Simulation summary

DFT-HSE06 gives triclinic Ca₃BeV₁₂O₃₂ in P1 a theoretical density of 3.23 g cm⁻³ and a formation energy with respect to competing phases of 42 meV atom⁻¹.
DFT-r2SCAN predicts that the (001) surface plane of orthorhombic LaScGe in Pnma has a surface formation energy of 1.11 J/m^2.